monoclinic ordered GeTe0.5Se0.5 (Pm, monoclinic) was studied in r²SCAN + SOC (remark: The undoped crystal's own electrons and holes change the coefficient by 10 μV/K or more up to 10¹⁸ per cm³ at 300 K, up to 10¹⁹ at 600 K and up to 10²⁰ at 900 K, and the second set's often at heavier doping and lower temperature too. Those values hang on the gap, and on giving electrons and holes the same relaxation time. r2SCAN usually makes a gap too narrow. HSE06 gives these bands a gap of 0.11 eV), where its intrinsic electron or hole concentration at 300 K equals 1.1e+18 cm^-3, its intrinsic electron or hole concentration at 600 K equals 7.4e+18 cm^-3 and its intrinsic electron or hole concentration at 900 K equals 2.4e+19 cm^-3.
monoclinic O6Re2Sb (C2/c, monoclinic) was studied in HSE06 + SOC, where its intrinsic electron or hole concentration at 300 K equals 2e+21 cm^-3, its intrinsic electron or hole concentration at 600 K equals 2.1e+21 cm^-3 and its intrinsic electron or hole concentration at 900 K equals 2.1e+21 cm^-3.
Within HSE06 + SOC, CsMo3S3 (P63/m) is found to have an intrinsic electron or hole concentration at 300 K of 3.5e+19 cm^-3, an intrinsic electron or hole concentration at 600 K of 5.3e+19 cm^-3 and an intrinsic electron or hole concentration at 900 K of 7.2e+19 cm^-3.
monoclinic PbS3 (P21/m, monoclinic) was studied in r²SCAN + SOC (remark: The undoped crystal's own electrons and holes change the coefficient by 10 μV/K or more up to 10¹⁸ per cm³ at 600 K and up to 10¹⁹ at 900 K, and the second set's often at heavier doping and lower temperature too. Those values hang on the gap, and on giving electrons and holes the same relaxation time. r2SCAN usually makes a gap too narrow. HSE06 gives these bands a gap of 0.60 eV), where its intrinsic electron or hole concentration at 300 K equals 6e+15 cm^-3, its intrinsic electron or hole concentration at 600 K equals 7.4e+17 cm^-3 and its intrinsic electron or hole concentration at 900 K equals 5.5e+18 cm^-3.
monoclinic GeIn2Se4 (C2/m, monoclinic) was studied in HSE06 + SOC, where its intrinsic electron or hole concentration at 300 K equals 3.3e+14 cm^-3, its intrinsic electron or hole concentration at 600 K equals 2.6e+17 cm^-3 and its intrinsic electron or hole concentration at 900 K equals 3.3e+18 cm^-3.
Within HSE06 + SOC, lautite (CuAsS) (Pnma) is found to have an intrinsic electron or hole concentration at 300 K of 1.7e+14 cm^-3, an intrinsic electron or hole concentration at 600 K of 1.7e+17 cm^-3 and an intrinsic electron or hole concentration at 900 K of 2.5e+18 cm^-3.
trigonal DyLi3Sb2 (P-3m1, trigonal) was studied in r²SCAN + SOC (remark: The undoped crystal's own electrons and holes change the coefficient by 10 μV/K or more up to 10¹⁹ per cm³ at 300 K, up to 10²⁰ at 600 K and up to 10²⁰ at 900 K, and the second set's often at heavier doping and lower temperature too. Those values, of which some even have their sign reversed, hang on the overlap, and on giving electrons and holes the same relaxation time. r2SCAN can close a real gap. In the DFT code and without spin-orbit coupling, HSE06 gives these bands a gap of 0.12 eV), where its intrinsic electron or hole concentration at 300 K equals 2.3e+19 cm^-3, its intrinsic electron or hole concentration at 600 K equals 4.1e+19 cm^-3 and its intrinsic electron or hole concentration at 900 K equals 6.9e+19 cm^-3.
monoclinic Ag2IF·H2O (P21, monoclinic) was studied in r²SCAN + SOC, where its intrinsic electron or hole concentration at 900 K equals 7.8e+15 cm^-3.